Relaxed structures from a DFT study of N on O's site near the interface of SiO2 on Si(001)

They can include metastable forms and reference structures, such as a clean host or a free molecule. Learned potentials proposed many of the starting structures, and made any amorphous part.

A periodic cell (H6NO85Si166, net moment 1 μB), relaxed in r2SCAN:
258
Lattice="12.1738 0 0 0 12.1738 0 -0.3008 0.1299 29.8115" pbc="T T T"
O 0.965 8.312 0.03
Si 9.52 11.276 0.016
O 5.982 6.061 0.128
O 3.812 1.389 0.26
Si 2.458 8.949 0.394
O 10.451 9.996 0.467
Si 2.261 0.928 0.55
Si 4.491 5.544 0.638
Si 11.719 7.667 0.639
Si 7.228 10.589 0.598
Si 5.305 1.915 0.706
Si 11.889 3.893 0.729
Si 7.476 6.612 0.685
Si 9.543 3.213 0.886
O 10.042 0.135 1.193
Si 2.327 10.98 1.708
Si 3.527 7.341 1.837
Si 6.144 0.051 1.911
Si 7.207 8.611 1.922
Si 10.899 9.43 1.94
Si 1.106 2.443 1.974
Si 8.426 4.931 2.035
Si 12.102 5.85 2.005
Si 4.827 3.732 2.092
Si 9.698 1.335 2.231
Si 4.197 11.561 3.142
Si 5.343 8.01 3.239
Si 0.514 10.408 3.171
Si 2.924 3.137 3.325
Si 1.768 6.64 3.262
Si 9.032 9.087 3.338
Si 7.81 0.684 3.432
Si 6.652 4.282 3.422
Si 10.243 5.545 3.397
Si 11.58 1.807 3.486
Si 3.558 1.213 4.576
Si 1.133 8.55 4.563
Si 4.76 9.802 4.636
Si 10.881 3.692 4.732
Si 2.366 4.916 4.739
Si 5.996 6.179 4.655
Si 8.445 10.962 4.681
Si -0.044 12.112 4.734
Si 7.214 2.473 4.797
Si 9.652 7.343 4.77
Si 1.786 0.607 6.028
Si 5.34 1.836 6.033
Si 4.207 5.528 6.05
Si 11.523 7.969 6.029
Si 2.941 9.158 5.984
Si 6.6 10.369 6.021
Si 9.063 3.074 6.098
Si 0.527 4.316 6.072
Si 7.805 6.735 6.072
Si 10.264 11.558 6.056
Si 9.673 1.229 7.415
Si 1.148 2.454 7.384
Si 4.78 3.675 7.398
Si 8.428 4.905 7.433
Si -0.069 6.145 7.416
Si 3.572 7.355 7.393
Si 7.208 8.561 7.424
Si 10.883 9.758 7.43
Si 2.365 10.967 7.397
Si 5.99 12.195 7.394
Si 7.824 0.64 8.749
Si 11.498 1.86 8.757
Si 2.961 3.079 8.755
Si 6.601 4.274 8.776
Si 10.272 5.524 8.765
Si 1.76 6.732 8.766
Si 5.393 7.94 8.783
Si 9.046 9.149 8.785
Si 0.534 10.397 8.77
Si 4.176 11.577 8.763
Si -0.071 0.056 10.131
Si 3.566 1.248 10.111
Si 7.234 2.461 10.132
Si 10.9 3.695 10.122
Si 2.375 4.901 10.127
Si 9.638 7.309 10.149
Si 1.128 8.555 10.11
Si 4.789 9.769 10.133
Si 8.438 11.001 10.117
Si 5.988 6.096 10.151
Si 1.748 0.665 11.498
Si 5.393 1.849 11.466
Si 9.065 3.106 11.482
Si 0.57 4.281 11.487
Si 4.173 5.496 11.538
Si 7.817 6.684 11.524
Si 11.48 7.932 11.471
Si 2.952 9.143 11.461
Si 6.613 10.402 11.48
Si 10.261 11.634 11.472
Si 9.683 1.304 12.841
Si -0.032 6.108 12.822
Si 7.189 8.554 12.805
Si 10.833 9.773 12.781
Si 2.337 10.967 12.786
Si 5.998 0.056 12.85
Si 1.189 2.488 12.907
Si 4.809 3.64 12.872
Si 8.448 4.869 12.932
Si 3.535 7.351 12.87
Si 8.992 9.206 14.138
Si 0.5 10.332 14.104
Si 7.832 0.757 14.184
Si 11.499 1.915 14.23
Si 10.358 5.52 14.201
Si 5.377 7.984 14.186
Si 4.142 11.557 14.155
Si 3.049 3.015 14.307
Si 6.586 4.227 14.298
Si 1.738 6.699 14.266
Si -0.098 12.162 15.431
Si 5.981 6.165 15.503
Si 9.724 7.41 15.452
Si 8.368 11.071 15.456
Si 2.506 4.897 15.62
Si 1.054 8.552 15.569
Si 4.777 9.787 15.574
Si 3.592 1.106 15.652
Si 10.931 3.729 15.655
Si 7.162 2.401 15.778
Si 7.945 6.601 16.669
Si 10.281 11.451 16.737
Si 1.771 0.108 16.83
Si 2.83 9.355 16.842
Si 6.443 10.934 16.806
Si 8.907 3.57 16.919
Si 11.257 8.473 16.906
Si 5.543 1.058 17.02
Si 0.685 4.341 16.956
Si 4.309 5.581 17.028
O 8.306 5.08 17.156
O 10.74 9.971 17.265
O 2.318 10.824 17.341
O 0.42 5.795 17.64
H 4.795 4.35 17.722
H 10.037 0.165 17.905
O 7.841 7.642 17.917
O 1.244 0.764 18.223
O 1.029 3.35 18.206
O 3.058 8.423 18.181
O 6.889 10.171 18.202
O 11.368 7.87 18.416
O 9.274 3.135 18.454
Si 4.136 7.297 18.676
Si 7.022 8.681 18.839
Si 11.744 6.378 18.886
O 10.401 5.508 19.043
O 5.526 8.088 18.969
Si 1.571 2.095 19.066
Si 4.601 1.356 19.216
O 3.184 2.186 19.234
Si 9.69 4.183 19.634
O 4.332 12.018 19.798
O 3.723 6.659 20.114
O 5.59 2.16 20.21
O 0.477 6.409 20.202
O 7.834 8.799 20.224
O 8.4 4.66 20.447
O 0.787 1.991 20.475
O 10.783 3.454 20.537
H 2.145 10.993 20.581
O 6.051 5.699 20.828
O 7.965 1.437 21.005
O 10.575 0.883 21.058
O 8.737 11.128 21.105
Si 3.473 11.398 21.052
Si 11.525 2.197 21.198
Si 4.677 6.353 21.401
Si 6.548 2.019 21.511
Si 7.265 4.922 21.549
H 2.019 8.63 21.454
Si 8.127 9.696 21.543
Si 9.103 0.444 21.596
Si 0.562 6.925 21.73
O 4.185 10.1 21.702
O 11.341 7.678 22.049
O 1.844 7.869 22.011
O 6.76 3.496 22.135
O 3.332 0.375 22.178
O 5.071 7.706 22.181
O 6.714 9.842 22.305
O 3.975 5.253 22.35
O 9.194 9.025 22.533
O 5.849 1.061 22.627
Si 5.238 9.256 22.595
O 0.73 5.624 22.667
O 11.737 2.592 22.75
O 7.774 5.836 22.784
O 9.027 0.588 23.194
Si 4.324 1.14 23.202
O 3.903 2.691 23.163
O 9.959 4.547 23.211
Si 10.402 8.235 23.235
Si 3.861 4.232 23.599
Si 10.966 3.469 23.879
Si 8.958 5.637 23.872
O 9.765 7.014 24.096
Si 1.045 5.26 24.205
O 11.298 9.137 24.242
O 4.987 9.421 24.192
O 2.436 4.471 24.311
O 11.181 0.199 24.548
Si 9.737 0.929 24.602
O 4.193 0.44 24.66
O 5.028 4.507 24.694
O 10.049 2.509 24.782
O -0.112 4.268 24.762
O 1.624 12.032 24.948
O 1.101 6.623 25.052
O 4.805 7.05 25.142
O 8.386 5.113 25.28
Si 5.437 8.506 25.462
O 7.054 8.481 25.631
Si 0.156 12.152 25.644
Si 3.027 12.276 25.735
O 8.782 0.467 25.768
Si 4.941 5.619 25.87
Si 11.161 9.37 25.857
O 9.567 9.406 26.076
O -0.219 10.714 26.324
Si 1.086 7.354 26.491
O 2.235 8.493 26.499
O 0.279 1.319 26.594
Si 8.061 9.285 26.643
O 2.881 1.387 26.724
O 11.834 8.111 26.656
O 3.241 10.992 26.691
Si 7.742 5.053 26.754
O 3.664 5.26 26.778
O 6.273 5.729 26.765
O 7.411 10.737 26.848
O 4.787 8.98 26.875
O 7.451 3.535 27.191
Si 3.288 9.475 27.231
Si 8.268 12.1 27.214
Si 1.535 1.925 27.458
O 1.741 3.545 27.627
O 1.366 6.198 27.617
O 7.149 1.01 27.74
Si 2.466 5.002 27.818
O 8.729 5.841 27.779
O 8.18 8.446 28.027
N 9.466 11.849 28.294
Si 7.249 2.469 28.384
Si 8.739 7.133 28.788
O 2.986 9.392 28.83
O 1.276 1.219 28.9
H -0.152 4.267 29.144
H 6.059 10.48 29.225
O 5.868 2.64 29.256
O 3.156 5.148 29.287
O 10.273 7.373 29.34
O 8.517 2.746 29.357

A periodic cell (H6NO85Si166, charge -1), relaxed in r2SCAN:
258
Lattice="12.1738 0 0 0 12.1738 0 -0.3008 0.1299 29.8115" pbc="T T T"
O 0.96 8.335 0.004
O 5.979 6.003 0.12
Si 9.812 11.694 0.13
O 3.785 1.377 0.22
Si 2.447 8.966 0.41
O 8.449 10.788 0.384
Si 2.228 0.933 0.531
Si 11.681 7.773 0.628
Si 5.266 1.902 0.701
Si 11.886 3.945 0.739
Si 4.482 5.521 0.654
Si 7.47 6.534 0.7
Si 6.894 10.422 0.681
O 11.001 10.74 0.737
Si 9.554 3.194 0.877
Si 2.295 10.983 1.704
Si 3.506 7.324 1.82
Si 6.047 0.041 1.932
Si 9.692 1.144 1.935
Si 1.093 2.446 1.937
Si 10.995 9.599 1.92
Si 12.053 5.93 1.978
Si 7.145 8.485 1.98
Si 4.803 3.706 2.09
Si 8.427 4.878 2.063
Si 9.054 9.125 3.241
Si 4.139 11.54 3.17
Si 7.849 0.643 3.311
Si 11.506 1.701 3.322
Si 2.899 3.106 3.325
Si 1.751 6.617 3.254
Si 5.292 7.937 3.289
Si 0.585 10.348 3.276
Si 6.633 4.244 3.424
Si 10.235 5.534 3.399
Si 3.523 1.193 4.58
Si 10.868 3.607 4.636
Si 1.17 8.49 4.608
Si 4.744 9.773 4.637
Si 8.431 10.949 4.625
Si 7.224 2.404 4.729
Si 2.35 4.889 4.719
Si 5.976 6.125 4.673
Si 9.653 7.37 4.709
Si 12.109 12.108 4.706
Si 1.751 0.6 6.025
Si 5.346 1.796 5.994
Si 9.058 3.038 6.042
Si 0.496 4.26 6.019
Si 7.81 6.737 6.034
Si 11.511 7.946 6.019
Si 2.954 9.122 6.016
Si 6.598 10.353 5.993
Si 10.245 11.536 6.023
Si 4.184 5.489 6.055
Si 9.659 1.207 7.383
Si 1.132 2.441 7.375
Si 4.779 3.633 7.372
Si 8.431 4.883 7.376
Si 12.081 6.097 7.372
Si 3.575 7.317 7.404
Si 7.202 8.545 7.398
Si 10.87 9.742 7.407
Si 2.341 10.95 7.383
Si 5.98 12.169 7.371
Si 7.815 0.62 8.726
Si 11.479 1.837 8.74
Si 2.955 3.053 8.737
Si 6.603 4.257 8.736
Si 10.258 5.495 8.739
Si 1.735 6.696 8.739
Si 4.162 11.558 8.743
Si 5.396 7.918 8.774
Si 9.036 9.13 8.765
Si 0.516 10.375 8.757
Si 3.554 1.227 10.095
Si 7.228 2.446 10.103
Si 10.885 3.673 10.104
Si 2.367 4.877 10.107
Si 5.991 6.071 10.129
Si 9.629 7.285 10.125
Si 1.11 8.525 10.085
Si 4.776 9.749 10.112
Si 8.427 10.982 10.097
Si -0.085 12.211 10.117
Si 5.386 1.836 11.442
Si 2.937 9.12 11.436
Si 1.736 0.645 11.483
Si 9.052 3.088 11.466
Si 0.559 4.259 11.468
Si 4.165 5.481 11.514
Si 7.811 6.663 11.507
Si 11.467 7.908 11.454
Si 6.601 10.384 11.46
Si 10.248 11.612 11.457
Si 9.672 1.286 12.824
Si -0.041 6.086 12.809
Si 7.179 8.535 12.787
Si 10.822 9.752 12.768
Si 2.324 10.944 12.767
Si 5.988 12.214 12.826
Si 1.177 2.471 12.894
Si 4.8 3.627 12.85
Si 8.438 4.852 12.92
Si 3.526 7.335 12.851
Si 8.98 9.185 14.122
Si 0.491 10.314 14.091
Si 4.132 11.543 14.132
Si 7.82 0.739 14.162
Si 11.487 1.896 14.217
Si 10.347 5.501 14.188
Si 1.73 6.686 14.249
Si 5.364 7.97 14.168
Si 3.042 3.003 14.289
Si 6.57 4.219 14.284
Si 9.713 7.392 15.442
Si 8.36 11.057 15.437
Si -0.106 12.146 15.422
Si 5.968 6.159 15.499
Si 3.583 1.092 15.632
Si 10.915 3.709 15.645
Si 2.5 4.885 15.607
Si 1.046 8.536 15.561
Si 4.768 9.776 15.556
Si 7.145 2.385 15.752
Si 7.936 6.587 16.663
Si 10.27 11.433 16.721
Si 1.766 0.099 16.817
Si 2.824 9.348 16.824
Si 6.436 10.923 16.785
Si 8.882 3.549 16.9
Si 0.674 4.327 16.931
Si 11.246 8.457 16.89
Si 5.532 1.046 17.003
Si 4.299 5.571 17.03
O 8.276 5.058 17.14
O 10.725 9.952 17.257
O 2.311 10.814 17.33
O 0.413 5.785 17.614
H 4.79 4.346 17.731
H 10.024 0.146 17.89
O 7.844 7.621 17.924
O 1.257 0.761 18.215
O 1.021 3.346 18.19
O 3.062 8.421 18.17
O 6.889 10.159 18.181
O 9.226 3.105 18.441
O 11.35 7.848 18.403
Si 4.141 7.303 18.669
Si 11.709 6.347 18.85
Si 7.03 8.678 18.829
O 10.364 5.473 18.964
O 5.534 8.082 18.969
Si 1.575 2.098 19.051
Si 4.6 1.365 19.201
O 3.187 2.207 19.225
Si 9.666 4.163 19.601
O 4.318 12.04 19.796
O 5.605 2.166 20.189
O 0.393 6.325 20.196
O 3.713 6.733 20.151
O 7.836 8.82 20.217
O 8.397 4.67 20.434
O 0.787 1.999 20.46
O 10.768 3.449 20.503
H 2.122 11.051 20.601
O 6.068 5.753 20.817
O 7.986 1.476 21.024
O 10.584 0.895 21.088
H 2.407 7.942 21.094
O 8.727 11.158 21.111
Si 3.454 11.436 21.059
Si 11.53 2.215 21.188
Si 4.704 6.392 21.416
Si 6.552 2.043 21.499
Si 7.27 4.946 21.536
Si 8.127 9.718 21.539
Si 9.107 0.465 21.62
Si 0.531 6.944 21.683
O 4.202 10.152 21.695
O 1.711 8.043 21.752
O 6.738 3.529 22.113
O 11.322 7.66 22.089
O 3.344 0.428 22.181
O 5.05 7.75 22.207
O 4 5.281 22.348
O 6.721 9.855 22.31
O 9.198 9.048 22.523
O 5.865 1.085 22.62
Si 5.231 9.31 22.604
O 11.756 2.647 22.727
O 0.791 5.675 22.651
O 7.779 5.854 22.775
O 9.025 0.597 23.221
Si 4.345 1.169 23.211
O 3.951 2.731 23.205
O 9.973 4.591 23.208
Si 10.387 8.255 23.254
Si 3.894 4.277 23.617
Si 10.986 3.51 23.866
Si 8.954 5.66 23.877
O 9.727 7.053 24.122
Si 1.075 5.306 24.192
O 4.978 9.505 24.195
O 2.462 4.511 24.313
O 11.273 9.168 24.256
O 11.224 0.235 24.506
Si 9.774 0.951 24.609
O 4.226 0.457 24.663
O -0.09 4.317 24.739
O 5.059 4.607 24.696
O 10.072 2.539 24.761
O 1.659 12.06 24.924
O 1.131 6.67 25.039
O 4.852 7.154 25.148
O 8.38 5.12 25.273
Si 5.46 8.622 25.478
O 7.074 8.71 25.638
Si 0.19 12.191 25.614
Si 3.049 0.133 25.734
O 8.876 0.466 25.811
Si 4.969 5.72 25.875
Si 11.192 9.403 25.873
O 9.617 9.427 26.177
O -0.188 10.758 26.304
O 0.309 1.369 26.541
Si 1.126 7.385 26.488
O 2.282 8.516 26.496
O 2.904 1.426 26.708
O 11.883 8.15 26.657
Si 8.105 9.358 26.736
O 3.233 11.033 26.706
Si 7.731 5.087 26.75
O 3.693 5.337 26.776
O 6.309 5.857 26.755
O 4.811 9.067 26.897
O 7.315 3.583 27.133
O 7.629 10.828 27.13
Si 3.297 9.519 27.256
Si 8.465 12.239 27.345
Si 1.55 1.956 27.44
O 1.766 3.577 27.59
O 1.388 6.222 27.603
O 7.252 1.077 27.794
Si 2.491 5.029 27.808
O 8.749 5.824 27.781
O 8.108 8.392 28.029
Si 7.224 2.558 28.382
N 9.73 12.259 28.39
Si 8.72 7.113 28.801
O 2.985 9.419 28.844
O 1.265 1.232 28.863
H -0.18 4.294 29.139
O 5.844 2.635 29.26
O 8.485 3.018 29.278
O 3.162 5.137 29.279
O 10.243 7.471 29.312
H 5.806 10.329 29.255

A periodic cell (H6NO85Si166, charge -1), relaxed in r2SCAN:
258
Lattice="12.1738 0 0 0 12.1738 0 -0.3008 0.1299 29.8115" pbc="T T T"
O 5.964 6.045 0.097
Si 9.922 11.245 0.137
O 3.795 1.426 0.192
Si 2.447 8.988 0.397
Si 2.241 0.973 0.531
O 8.32 11.051 0.477
Si 4.473 5.543 0.633
Si 11.648 7.846 0.588
Si 5.301 1.889 0.677
Si 7.45 6.595 0.672
Si 6.824 10.481 0.711
Si 11.919 4.035 0.768
Si 9.598 3.341 0.94
O 10.356 0.429 0.963
Si 10.819 9.698 1.74
Si 2.291 11.023 1.682
Si 3.491 7.346 1.809
Si 5.993 0.066 1.985
Si 1.109 2.503 1.952
Si 4.84 3.725 2.048
Si 12.048 6.031 1.984
Si 7.126 8.527 1.964
Si 8.415 4.986 2.076
Si 9.774 1.387 2.151
Si 0.462 10.427 3.118
Si 9.045 9.126 3.226
Si 4.093 11.579 3.206
Si 7.848 0.654 3.318
Si 2.931 3.158 3.308
Si 1.74 6.684 3.259
Si 5.277 7.969 3.275
Si 6.638 4.281 3.416
Si 10.239 5.608 3.412
Si 11.595 1.854 3.485
Si 1.11 8.596 4.534
Si 3.51 1.246 4.595
Si 4.726 9.8 4.637
Si 8.436 10.957 4.617
Si 7.236 2.44 4.723
Si 10.878 3.733 4.715
Si 2.354 4.941 4.706
Si 5.965 6.159 4.666
Si 9.633 7.415 4.729
Si 12.113 12.13 4.697
Si 1.748 0.622 6.032
Si 5.352 1.833 5.992
Si 7.793 6.765 6.038
Si 11.506 8.003 6.006
Si 2.908 9.171 5.983
Si 6.592 10.377 5.984
Si 10.243 11.57 6.016
Si 9.053 3.084 6.059
Si 0.524 4.336 6.057
Si 4.177 5.529 6.054
Si 9.658 1.24 7.38
Si 1.122 2.472 7.375
Si 4.776 3.669 7.369
Si 8.417 4.921 7.389
Si 12.091 6.168 7.386
Si 3.548 7.365 7.383
Si 7.191 8.576 7.399
Si 10.867 9.783 7.408
Si 2.346 10.982 7.39
Si 5.981 12.198 7.364
Si 7.815 0.648 8.722
Si 11.474 1.869 8.742
Si 2.953 3.076 8.733
Si 6.592 4.288 8.745
Si 10.258 5.533 8.734
Si 4.168 11.584 8.744
Si 1.738 6.742 8.754
Si 5.377 7.953 8.762
Si 9.032 9.159 8.761
Si 0.515 10.408 8.759
Si -0.088 0.067 10.118
Si 3.555 1.251 10.094
Si 7.224 2.471 10.102
Si 10.881 3.706 10.101
Si 2.363 4.903 10.103
Si 5.976 6.105 10.126
Si 9.625 7.315 10.125
Si 1.109 8.563 10.098
Si 4.775 9.776 10.116
Si 8.425 11.008 10.095
Si 5.386 1.856 11.444
Si 2.938 9.148 11.444
Si 1.736 0.667 11.483
Si 9.049 3.112 11.464
Si 0.557 4.282 11.467
Si 4.159 5.503 11.515
Si 7.805 6.688 11.503
Si 11.464 7.932 11.457
Si 6.602 10.405 11.461
Si 10.247 11.634 11.456
Si 5.988 0.058 12.829
Si 9.668 1.306 12.821
Si 4.799 3.647 12.848
Si -0.044 6.106 12.809
Si 7.178 8.556 12.788
Si 10.82 9.773 12.77
Si 2.321 10.968 12.774
Si 1.175 2.49 12.892
Si 8.434 4.873 12.918
Si 3.521 7.354 12.853
Si 8.981 9.201 14.124
Si 0.489 10.327 14.095
Si 4.132 11.558 14.134
Si 7.82 0.754 14.165
Si 11.485 1.906 14.214
Si 10.347 5.513 14.19
Si 5.364 7.984 14.168
Si 3.043 3.017 14.286
Si 6.569 4.233 14.284
Si 1.726 6.7 14.252
Si 9.712 7.405 15.441
Si 8.361 11.07 15.442
Si -0.109 12.157 15.424
Si 5.968 6.171 15.498
Si 3.583 1.107 15.631
Si 10.915 3.713 15.645
Si 2.498 4.894 15.603
Si 1.042 8.547 15.567
Si 4.766 9.787 15.556
Si 7.142 2.398 15.755
Si 7.936 6.598 16.662
Si 10.272 11.439 16.73
Si 1.768 0.109 16.811
Si 2.823 9.356 16.828
Si 6.434 10.93 16.785
Si 8.881 3.559 16.9
Si 0.68 4.322 16.932
Si 11.242 8.461 16.898
Si 5.53 1.05 17.004
Si 4.296 5.579 17.024
O 8.284 5.071 17.143
O 10.726 9.958 17.267
O 2.314 10.826 17.329
O 0.393 5.785 17.591
H 4.787 4.353 17.724
H 10.027 0.151 17.9
O 7.843 7.632 17.922
O 1.259 0.774 18.207
O 1.048 3.36 18.203
O 3.061 8.428 18.174
O 6.881 10.165 18.183
O 9.221 3.103 18.437
O 11.339 7.839 18.407
Si 4.136 7.303 18.668
Si 11.711 6.337 18.846
Si 7.023 8.683 18.83
O 10.376 5.456 18.991
O 5.531 8.079 18.969
Si 1.587 2.098 19.058
Si 4.608 1.337 19.21
O 3.2 2.189 19.247
Si 9.671 4.141 19.611
O 4.322 12.011 19.804
O 3.714 6.713 20.143
O 5.638 2.117 20.188
O 0.436 6.308 20.166
O 7.824 8.82 20.22
O 0.794 1.979 20.462
O 10.766 3.401 20.5
O 8.406 4.642 20.451
H 2.131 11.007 20.598
O 6.069 5.711 20.806
O 8.021 1.454 21.075
H 2.392 7.969 21.114
Si 3.465 11.382 21.06
O 10.604 0.86 21.15
Si 11.543 2.188 21.203
O 8.733 11.129 21.159
Si 4.703 6.347 21.401
Si 6.57 2.007 21.51
Si 7.267 4.913 21.543
Si 8.12 9.687 21.56
Si 9.126 0.43 21.679
Si 0.53 6.917 21.661
O 4.207 10.081 21.67
O 1.685 8.04 21.764
O 11.287 7.587 22.029
O 6.731 3.497 22.119
O 3.365 0.34 22.213
O 5.062 7.692 22.207
O 3.994 5.233 22.325
O 6.715 9.817 22.335
O 9.184 8.987 22.529
O 5.882 1.044 22.623
O 0.796 5.653 22.633
Si 5.228 9.252 22.604
O 11.792 2.65 22.729
O 7.764 5.813 22.793
Si 4.363 1.122 23.212
O 3.935 2.673 23.153
O 9.949 4.524 23.204
Si 10.388 8.185 23.224
O 9.037 0.537 23.286
Si 3.882 4.215 23.583
Si 10.997 3.485 23.871
Si 8.948 5.604 23.882
O 9.745 6.985 24.109
Si 1.084 5.283 24.174
O 11.322 9.086 24.191
O 4.948 9.418 24.194
O 2.449 4.447 24.278
O 11.342 0.233 24.403
Si 9.877 0.892 24.625
O 4.283 0.453 24.688
O -0.102 4.329 24.738
O 5.048 4.508 24.669
O 10.119 2.49 24.776
O 1.741 12.008 24.92
O 1.189 6.645 25.017
O 4.866 7.044 25.155
O 8.394 5.057 25.286
Si 5.454 8.522 25.461
O 7.071 8.571 25.574
Si 0.252 12.135 25.558
Si 11.203 9.343 25.806
Si 3.108 12.278 25.752
O 9.154 0.356 25.918
Si 4.971 5.602 25.867
O 9.613 9.325 26.035
O -0.169 10.701 26.205
O 0.339 1.294 26.524
Si 1.145 7.361 26.466
O 2.289 8.505 26.493
O 11.891 8.106 26.618
Si 8.114 9.263 26.63
O 2.926 1.391 26.73
O 3.312 11.002 26.716
Si 7.757 4.962 26.767
O 3.68 5.246 26.753
O 6.298 5.66 26.771
O 4.829 8.979 26.887
O 7.607 10.746 26.953
O 7.457 3.427 27.156
Si 3.331 9.48 27.251
Si 1.556 1.918 27.433
Si 8.663 11.954 27.372
O 1.746 3.543 27.582
O 1.397 6.198 27.584
Si 2.48 4.991 27.796
O 8.733 5.748 27.805
O 7.64 0.929 27.953
O 8.134 8.341 27.954
N 9.893 11.451 28.343
Si 7.407 2.424 28.433
Si 8.723 7.081 28.769
O 3.011 9.399 28.839
O 1.256 1.232 28.871
O 5.972 2.462 29.236
H -0.159 4.357 29.162
O 3.159 5.13 29.265
O 10.247 7.43 29.279
H 5.776 10.383 29.26
O 8.604 2.983 29.357
O 0.646 8.519 29.797
